PET-OMAD-S (machine-learned potential) gives A15 Nb3Os (Pm-3n) a K$_0$ of 209 GPa.
DFT (PBEsol) gives Au$_3$Fe (Pmmn, No. 59) a K$_0$ of 173 GPa.